tetragonal La2CoIn5Ga5 [I-4m2] / DFT-r2SCAN / ΔE_f -0.3 eV per atom